K2ZnO2 (Ibam) (gap: HSE06, wavelength: 589, thickness: 500) was studied in r2SCAN with independent particles and HSE06's gap, where absorption reaches 1 per μm, where its photon energy at which the absorption coefficient reaches 1 μm⁻¹ equals 3.79 eV.
Within r2SCAN+U with independent particles and HSE06's gap, where absorption reaches 1 per μm, Pr₂CuFeO₆ (#14) (gap: HSE06, wavelength: 589, thickness: 30) (remark: by direct transitions alone, 0.43 eV above the indirect gap) is found to have a photon energy at which the absorption coefficient reaches 1 μm⁻¹ of 1.87 eV.
Within r2SCAN+U with independent particles and r2SCAN+U's gap, where absorption reaches 1 per μm, pseudobrookite cobalt dititanate (remark: 0.43 eV above the gap) is found to have a photon energy at which the absorption coefficient reaches 1 μm⁻¹ of 2.82 eV.
Be₅Te₃Se₂ (#5) (gap: HSE06, wavelength: 292, thickness: 500) was studied in r2SCAN with independent particles and HSE06's gap, where absorption reaches 1 per μm (remark: by direct transitions alone, 1.20 eV above the indirect gap), where its photon energy at which the absorption coefficient reaches 1 μm⁻¹ equals 4.04 eV.